Task: estimate the r2SCAN+D3(BJ)-ATM result for Hf₂S₄Se₂Sn (P-3m1) (sheared by +3.6% between the [0001] and [1-100] axes).
Answer: energy relative to the unstrained cell 0.637 meV/atom and shear stress 0.222 GPa

Q: What does PET-OMAD-S+D3(BJ) (machine-learned potential) give for MoS₄Te₄W₃ (P3m1) (-2% biaxial strain parallel to (0001))?
A: The energy relative to the unstrained cell is 11.53 meV/atom and the mean in-plane stress, positive in tension is -4.888 GPa.

Task: estimate the GAM result for AsCaCdH (P6₃mc) (uniaxial [11-20] strain of +1.5%, laterally clamped).
Answer: energy relative to the unstrained cell 0.979 meV/atom and uniaxial stress, positive in tension 1.083 GPa

Q: What does DFT-PBEsol give for AsGa₂Sb (P-4m2) (+0.75% biaxial strain parallel to (001))?
A: The energy relative to the unstrained cell is 0.735 meV/atom and the mean in-plane stress, positive in tension is 0.700 GPa.

Q: What does DFT-HSE06 give for Mg2ScPd3 (P4/mmm) (-1.5% uniaxial strain along [110]) (remark: doubtful)?
A: The energy relative to the unstrained cell is 2.064 meV/atom.

Task: estimate the DFT-r2SCAN result for ilmenite-type NaNbO3 (R-3) (-2% biaxial strain in the (0001) plane).
Answer: energy relative to the unstrained cell 9.701 meV/atom and mean in-plane stress, positive in tension -6.176 GPa

Q: What does DFT-PBEsol give for Ag2CdSiSSe3 (Cm) (+2% biaxial strain in the (001) plane, other dimensions held)?
A: The energy relative to the unstrained cell is 7.194 meV/atom and the mean in-plane stress, positive in tension is 2.298 GPa.

Q: What does DFT-r2SCAN give for AlAs₂Ga₂N (Imm2) (under uniaxial strain of +2.25% in the [100] direction)?
A: The energy relative to the unstrained cell is 4.676 meV/atom and the uniaxial stress, positive in tension is 3.657 GPa.

Task: estimate the DFT (LDA) result for BSeCl (Amm2) (+2% uniaxial strain along [010], other dimensions held).
Answer: energy relative to the unstrained cell 0.349 meV/atom and uniaxial stress, positive in tension 0.297 GPa

Q: What does PET-OMat-S (machine-learned potential) give for CaNi₄O₈ (R-3m) (under uniaxial strain of -0.5% in the [0001] direction)?
A: The energy relative to the unstrained cell is 0.097 meV/atom and the uniaxial stress, positive in tension is -0.548 GPa.

Q: What does DFT-HSE06 give for AlGa₂Ir₃ (P4/mmm) (+1.5% biaxial (001) strain at constant perpendicular cell length)?
A: The energy relative to the unstrained cell is 10.50 meV/atom and the mean in-plane stress, positive in tension is 7.992 GPa.

Q: What does PET-MAD-S 1.6 (machine-learned potential) give for Al₆AsP₃Sb₂ (P3m1) (under uniaxial strain of -0.5% in the [0001] direction)?
A: The energy relative to the unstrained cell is 0.260 meV/atom and the uniaxial stress, positive in tension is -0.684 GPa.

Task: estimate the DFT (LDA) result for SeTe₂ (P6₃mc) (under uniaxial strain of +1% in the [1-100] direction).
Answer: energy relative to the unstrained cell 0.446 meV/atom and uniaxial stress, positive in tension 0.495 GPa

Q: What does DFT-PBEsol give for Cd₂Rb₂S₄Sr (C2/m) (+1% biaxial strain parallel to (001))?
A: The energy relative to the unstrained cell is 1.125 meV/atom and the mean in-plane stress, positive in tension is 0.637 GPa.

Task: estimate the rev-vdW-DF2 result for F₄Pb (I4/mmm) (+0.5% biaxial strain parallel to (001)).
Answer: energy relative to the unstrained cell 0.436 meV/atom and mean in-plane stress, positive in tension 1.048 GPa

Q: What does DFT-PBEsol give for CaO₂ (Cmcm) (+3% biaxial (001) strain at constant perpendicular cell length)?
A: The energy relative to the unstrained cell is 10.91 meV/atom and the mean in-plane stress, positive in tension is 4.257 GPa.